formula	system	method	remark	result
amorphous InGaZnO4 (a-InGaZnO4)	O vacancy holding two H (charge +1; with a neutral H atom or a hole on O)	LAK on r2SCAN geometries	not checked against measurements; a learned potential made the glass; such forms are almost never the stable ones; some sites aren't minima in HSE06; most sites ionize in HSE06	standard deviation of the whole ESR pattern from In, Ga and H hyperfine splittings (mean over 5 sites) 17.7 mT; standard deviation of the whole ESR pattern from In, Ga and H hyperfine splittings (lowest of 5 sites) 15.5 mT; standard deviation of the whole ESR pattern from In, Ga and H hyperfine splittings (highest of 5 sites) 22.0 mT; scatter (1σ) of the standard deviation of the whole ESR pattern from In, Ga and H hyperfine splittings (over 5 sites) 2.9 mT
amorphous gallium zinc oxide with an atomic Ga:Zn ratio of 1:5	O vacancy holding one H (charge 0; as H on metal; the missing O was bonded to 1 Ga and 2 Zn; nearest metals Zn at 1.8 Å, Zn at 2.1 Å, Zn at 2.7 Å, Zn at 2.8 Å and Ga at 2.8 Å)	r2SCAN	not checked against measurements; a learned potential made the glass; the structure isn't a minimum in HSE06; this form is never the stable one in HSE06	standard deviation of the whole ESR pattern from In, Ga and H hyperfine splittings 41.3 mT; standard deviation of the whole ESR pattern from In, Ga and H hyperfine splittings (without the nucleus that adds most) 1.1 mT; participation ratio of the spin (as a share of a cell of about 150 atoms) 0.054
amorphous In-Ga-Zn-O (In:Ga:Zn = 3:1:1)	O vacancy holding one H (charge 0; as H on metal; the missing O was bonded to 3 In and 1 Ga; nearest metals Ga at 1.6 Å, In at 2.3 Å, In at 2.5 Å, In at 3.6 Å and Ga at 3.8 Å)	LAK on r2SCAN geometries	not checked against measurements; a learned potential made the glass; it may ionize in a larger cell; this form is never the stable one in HSE06	standard deviation of the whole ESR pattern from In, Ga and H hyperfine splittings 148.1 mT; standard deviation of the whole ESR pattern from In, Ga and H hyperfine splittings (without the nucleus that adds most) 28.0 mT; participation ratio of the spin (as a share of a cell of about 170 atoms) 0.029
amorphous In-Ga-Zn-O (In:Ga:Zn = 1:3:6)	O vacancy (charge +1; the missing O was bonded to 2 Ga and 1 Zn; nearest metals Ga at 1.5 Å, Ga at 1.6 Å, Zn at 3.0 Å, Zn at 3.1 Å and Zn at 3.5 Å)	LAK on r2SCAN geometries	not checked against measurements; a learned potential made the glass; this form is never the stable one in HSE06	standard deviation of the whole ESR pattern from In, Ga and H hyperfine splittings 67.0 mT; standard deviation of the whole ESR pattern from In, Ga and H hyperfine splittings (without the nucleus that adds most) 28.4 mT; participation ratio of the spin (as a share of a cell of about 150 atoms) 0.056
amorphous indium gallium oxide with an atomic In:Ga ratio of 1:2	O vacancy (charge +1; the missing O was bonded to 3 Ga; nearest metals Ga at 2.0 Å, Ga at 2.1 Å, Ga at 2.4 Å, Ga at 2.8 Å and Ga at 3.3 Å)	r2SCAN	not checked against measurements; a learned potential made the glass; this form is never the stable one in HSE06	standard deviation of the whole ESR pattern from In, Ga and H hyperfine splittings 72.3 mT; standard deviation of the whole ESR pattern from In, Ga and H hyperfine splittings (without the nucleus that adds most) 39.3 mT; participation ratio of the spin (as a share of a cell of about 180 atoms) 0.047
amorphous In-Ga-Zn-O (In:Ga:Zn = 1:1:4)	O vacancy (charge +1; the missing O was bonded to 2 In and 2 Zn; nearest metals In at 1.7 Å, Zn at 2.0 Å, Zn at 2.3 Å, Ga at 3.0 Å and In at 3.1 Å)	LAK on r2SCAN geometries	not checked against measurements; a learned potential made the glass; this form is never the stable one in HSE06	standard deviation of the whole ESR pattern from In, Ga and H hyperfine splittings 246.4 mT; standard deviation of the whole ESR pattern from In, Ga and H hyperfine splittings (without the nucleus that adds most) 6.8 mT; participation ratio of the spin (as a share of a cell of about 160 atoms) 0.064
amorphous In-Ga-Zn-O (In:Ga:Zn = 4:1:1)	O vacancy (charge +1; the missing O was bonded to 3 In and 2 Zn; nearest metals In at 2.4 Å, Zn at 2.4 Å, In at 2.5 Å, Zn at 2.5 Å and In at 2.6 Å)	r2SCAN	not checked against measurements; a learned potential made the glass; it may ionize in a larger cell; this form is never the stable one in HSE06	standard deviation of the whole ESR pattern from In, Ga and H hyperfine splittings 381.0 mT; standard deviation of the whole ESR pattern from In, Ga and H hyperfine splittings (without the nucleus that adds most) 33.3 mT; participation ratio of the spin (as a share of a cell of about 170 atoms) 0.053
amorphous Ga-Zn oxide (Ga:Zn = 5:1)	interstitial H (charge 0; as H on metal; nearest metals Zn at 1.8 Å, Zn at 2.3 Å, Ga at 2.5 Å, Ga at 2.9 Å and Ga at 3.1 Å)	HSE06 on r2SCAN geometries	not checked against measurements; a learned potential made the glass; this form is never the stable one in HSE06	standard deviation of the whole ESR pattern from In, Ga and H hyperfine splittings 21.5 mT; standard deviation of the whole ESR pattern from In, Ga and H hyperfine splittings (without the nucleus that adds most) 2.1 mT; participation ratio of the spin (as a share of a cell of about 170 atoms) 0.022
amorphous In-Zn oxide (In:Zn = 1:2)	O vacancy holding one H (charge 0; as H on metal; the missing O was bonded to 1 In and 3 Zn; nearest metals Zn at 2.0 Å, Zn at 2.2 Å, Zn at 2.3 Å, In at 2.4 Å and Zn at 2.7 Å)	HSE06 on r2SCAN geometries	not checked against measurements; a learned potential made the glass; it may ionize in a larger cell; this form is never the stable one in HSE06	standard deviation of the whole ESR pattern from In, Ga and H hyperfine splittings 4.9 mT; standard deviation of the whole ESR pattern from In, Ga and H hyperfine splittings (without the nucleus that adds most) 4.1 mT; participation ratio of the spin (as a share of a cell of about 160 atoms) 0.045
amorphous In-Zn oxide (In:Zn = 1:1)	O vacancy (charge +1; the missing O was bonded to 4 In; nearest metals In at 1.9 Å, In at 2.2 Å, In at 2.7 Å, In at 2.7 Å and Zn at 3.1 Å)	r2SCAN	not checked against measurements; a learned potential made the glass; it may ionize in a larger cell; this form is never the stable one in HSE06	standard deviation of the whole ESR pattern from In, Ga and H hyperfine splittings 361.3 mT; standard deviation of the whole ESR pattern from In, Ga and H hyperfine splittings (without the nucleus that adds most) 50.8 mT; participation ratio of the spin (as a share of a cell of about 160 atoms) 0.072
amorphous In-Ga-Zn-O (In:Ga:Zn = 5:1:6)	O vacancy (charge +1; the missing O was bonded to 2 In and 2 Zn; nearest metals In at 2.0 Å, Zn at 2.1 Å, In at 2.2 Å, Zn at 2.6 Å and Ga at 3.6 Å)	HSE06 on r2SCAN geometries	not checked against measurements; a learned potential made the glass; this form is never the stable one in HSE06	standard deviation of the whole ESR pattern from In, Ga and H hyperfine splittings 428.6 mT; standard deviation of the whole ESR pattern from In, Ga and H hyperfine splittings (without the nucleus that adds most) 28.1 mT; participation ratio of the spin (as a share of a cell of about 160 atoms) 0.031
amorphous In-Ga-Zn oxide (In:Ga:Zn = 1:1:2)	O vacancy (charge +1; the missing O was bonded to 3 In and 1 Zn; nearest metals Zn at 1.9 Å, In at 2.1 Å, In at 2.4 Å, In at 2.7 Å and Zn at 3.6 Å)	LAK on r2SCAN geometries	not checked against measurements; a learned potential made the glass; it may ionize in a larger cell; this form is never the stable one in HSE06	standard deviation of the whole ESR pattern from In, Ga and H hyperfine splittings 381.7 mT; standard deviation of the whole ESR pattern from In, Ga and H hyperfine splittings (without the nucleus that adds most) 28.6 mT; participation ratio of the spin (as a share of a cell of about 160 atoms) 0.055